Simulation summary

crystal; space group; system; functional; remark; result
AgCoCu2Al6; P3m1; -; r²SCAN; -; "crystal density 5.081 g cm⁻³; nearest-neighbor distance averaged over all atoms 2.423 Å; unit cell dimension a 4.141 Å; c 10.03 Å; average distance from the Ag site to its 11 nearest neighbors 2.701 Å"
TiZnCd₂In₃ intermetallic; C2/m, No. 12; -; r²SCAN; -; "crystal density 7.374 g cm⁻³; nearest-neighbor distance averaged over all atoms 2.962 Å; unit cell dimension a 10.21 Å; lattice parameter b 6.013 Å; c 6.054 Å; β angle of the conventional unit cell 124.2 °"
CrCs₂F₂I₄; I4/mmm, No. 139; -; r²SCAN; -; "crystal density 4.179 g cm⁻³; nearest-neighbor distance averaged over all atoms 2.720 Å; unit cell dimension a 7.687 Å; c 11.61 Å; average distance from the Cr site to its 2 nearest neighbors 1.863 Å"
Mn₃Co₄Pd intermetallic; P4̄m2, No. 115; -; r²SCAN; doubtful; "crystal density 8.379 g cm⁻³; nearest-neighbor distance averaged over all atoms 2.537 Å; c 7.462 Å"
manganese iron indium oxide Mn₆FeInO₂; Fm3̄m, No. 225; -; r²SCAN; -; "crystal density 6.417 g cm⁻³; nearest-neighbor distance averaged over all atoms 2.219 Å; unit cell dimension a 8.198 Å; average distance from the In site to its 12 nearest neighbors 2.899 Å"
HfTe2; P63/mmc; -; r2SCAN+D3(BJ); -; "crystal density 7.726 g cm⁻³; nearest-neighbor distance averaged over all atoms 2.900 Å; unit cell dimension a 3.900 Å; c 14.15 Å; average distance from the Hf site to its 6 nearest neighbors 2.900 Å"
Ag₂Br₂I₂Zn; P1, No. 1; -; HSE06; -; "crystal density 4.793 g cm⁻³; nearest-neighbor distance averaged over all atoms 2.586 Å; unit cell dimension a 6.107 Å; lattice parameter b 6.226 Å; c 7.583 Å; average distance from the Zn site to its 4 nearest neighbors 2.538 Å"
CuP₃PbSi; Cm, No. 8; -; r²SCAN; -; "crystal density 5.204 g cm⁻³; nearest-neighbor distance averaged over all atoms 2.317 Å; unit cell dimension a 6.785 Å; lattice parameter b 11.59 Å; c 6.807 Å; β angle of the conventional unit cell 110.9 °"
iridium mercury oxide IrHgO₄; P2/m, No. 10; -; PBEsol; -; "crystal density 8.917 g cm⁻³; nearest-neighbor distance averaged over all atoms 1.976 Å; unit cell dimension a 4.467 Å; lattice parameter b 3.103 Å; c 6.138 Å; β angle of the conventional unit cell 91.30 °"
Sr3CoBi2O9; P-3m1; -; r²SCAN; -; "crystal density 7.059 g cm⁻³; nearest-neighbor distance averaged over all atoms 2.175 Å; unit cell dimension a 5.793 Å; c 7.154 Å; average distance from the Co site to its 6 nearest neighbors 1.921 Å"
Ga2SSe2; C2/m; -; r²SCAN; -; "crystal density 4.947 g cm⁻³; nearest-neighbor distance averaged over all atoms 2.430 Å; unit cell dimension a 6.282 Å; lattice parameter b 11.72 Å; c 6.305 Å; β angle of the conventional unit cell 107.7 °"
zinc magnesium tungsten oxide Zn₂MgWO₆; P2₁/c, No. 14; -; r²SCAN; -; "crystal density 6.991 g cm⁻³; nearest-neighbor distance averaged over all atoms 1.951 Å; unit cell dimension a 5.176 Å; lattice parameter b 5.224 Å; c 9.172 Å; β angle of the conventional unit cell 123.6 °"
cesium technetium oxide Cs₃TcO₄; I4̄2m, No. 121; -; HSE06; -; "crystal density 4.696 g cm⁻³; nearest-neighbor distance averaged over all atoms 2.244 Å; unit cell dimension a 6.681 Å; c 8.883 Å; average distance from the Tc site to its 4 nearest neighbors 1.796 Å"
indium lead zinc chloride In₂PbZnCl₆; R3̄, No. 148; -; r²SCAN; -; "crystal density 4.202 g cm⁻³; nearest-neighbor distance averaged over all atoms 2.644 Å; unit cell dimension a 7.585 Å; c 17.01 Å; average distance from the Zn site to its 6 nearest neighbors 2.463 Å"
MgSnSi2O6; R-3; R3 order with 25% unlike pairs; r2SCAN+rVV10; -; "crystal density 4.460 g cm⁻³; nearest-neighbor distance averaged over all atoms 1.825 Å; unit cell dimension a 4.708 Å; c 34.35 Å"
NiHf intermetallic; R3̄m, No. 166; -; r²SCAN; -; "crystal density 11.73 g cm⁻³; nearest-neighbor distance averaged over all atoms 2.598 Å; unit cell dimension a 3.332 Å; c 10.48 Å; minimum nearest-neighbour distance for Ni 2.598 Å"
AsCaPPd₅Y; P4mm, No. 99; -; r²SCAN; -; "crystal density 8.172 g cm⁻³; nearest-neighbor distance averaged over all atoms 2.589 Å; unit cell dimension a 4.214 Å; c 8.777 Å; average distance from the Ca site to its 12 nearest neighbors 2.956 Å"
zinc silver sulfide Zn₂AgS₄; Fd3̄m, No. 227; -; r²SCAN; -; "crystal density 4.522 g cm⁻³; nearest-neighbor distance averaged over all atoms 2.421 Å; unit cell dimension a 10.25 Å; average distance from the Zn site to its 6 nearest neighbors 2.461 Å"
Ge₃HfSe₁₂Sn₂; P1, No. 1; -; r²SCAN; -; "crystal density 4.889 g cm⁻³; nearest-neighbor distance averaged over all atoms 2.412 Å; unit cell dimension a 6.405 Å; lattice parameter b 9.600 Å; c 9.652 Å; average distance from the Hf site to its 4 nearest neighbors 2.558 Å"
Ca3ZnO; Pm-3m; +1% biaxial strain in the (110) plane; r²SCAN; -; "crystal density 2.977 g cm⁻³; nearest-neighbor distance averaged over all atoms 2.605 Å; minimum first-shell distance around O 2.407 Å; distance from oxygen to the furthest atom in its first coordination sphere 2.426 Å; perpendicular strain ε_⊥ along the (110) normal -0.545 %"
BiBrCa₄Te₂; Cmme, No. 67; -; HSE06; -; "crystal density 4.505 g cm⁻³; nearest-neighbor distance averaged over all atoms 3.134 Å; unit cell dimension a 9.058 Å; lattice parameter b 12.66 Å; c 9.061 Å"
Heusler AlPd₂Ti; -; -; r²SCAN; -; "crystal density 7.976 g cm⁻³; nearest-neighbor distance averaged over all atoms 2.689 Å; unit cell dimension a 6.211 Å; average distance from the Pd site to its 8 nearest neighbors 2.689 Å"
yttrium cobalt manganese oxide Y₂CoMnO₆; R3̄, No. 148; -; PBEsol; -; "crystal density 6.255 g cm⁻³; nearest-neighbor distance averaged over all atoms 1.975 Å; unit cell dimension a 5.362 Å; c 12.40 Å; average distance from the Mn site to its 6 nearest neighbors 1.912 Å"
Nb₂Cu₃Ti intermetallic; P6₃/mmc, No. 194; -; PBEsol; -; "crystal density 8.320 g cm⁻³; nearest-neighbor distance averaged over all atoms 2.563 Å; unit cell dimension a 4.886 Å; c 8.192 Å; average distance from the Ti site to its 6 nearest neighbors 2.508 Å"